Simulation summary

A neutral Zr monovacancy in Hf2Zr2SnSe10 (P-3m1, trigonal) (45-atom cell) was studied in DFT (LDA) (remark: doubtful: the moment doesn't fit the electron count, so bands are partly filled on this k-mesh), where its net spin magnetization integrated over the cell equals 1.016 Bohr magnetons and its maximum atom-resolved spin moment equals 0.162 Bohr magnetons. Within DFT (PBEsol), N at the O position in CaZrO3 (R-3, rhombohedral) (1 in 18) is found to have a net spin magnetization integrated over the cell of 1 Bohr magnetons and a maximum atom-resolved spin moment of 0.645 Bohr magnetons. Co at the Zn position in ilmenite-type ZnGeO3 (R-3, rhombohedral) (1 in 8) was studied in r2SCAN+rVV10, where its net spin magnetization integrated over the cell equals 3 Bohr magnetons and its maximum atom-resolved spin moment equals 2.611 Bohr magnetons. A neutral Na vacancy in NaGaBr4 (Pnma) (24-atom cell) was studied in DD-RSH-CAM, where its net spin magnetization integrated over the cell equals 1 Bohr magnetons. Within DFT (r2SCAN), Cr at the Ni position in 2H-BaNiO3 (P6_3/mmc, hexagonal) (1 in 6) is found to have a net spin magnetization integrated over the cell of 2 Bohr magnetons and a maximum atom-resolved spin moment of 1.630 Bohr magnetons. Within SCAN+rVV10, a neutral interstitial H atom in MgCdZnSe3 (Imm2, orthorhombic) (30-atom cell) is found to have a net spin magnetization integrated over the cell of 1 Bohr magnetons and a maximum atom-resolved spin moment of 0.257 Bohr magnetons. Within r2SCAN+rVV10, a neutral Mo self-interstitial in MoO2Cl2 (Cc, monoclinic) (30-atom cell) is found to have a net spin magnetization integrated over the cell of 2 Bohr magnetons. Within DFT (r2SCAN), a neutral interstitial Co atom in 4H-SiC (P6_3mc, hexagonal) (72-atom cell) is found to have a net spin magnetization integrated over the cell of 1 Bohr magnetons and a maximum atom-resolved spin moment of 0.706 Bohr magnetons.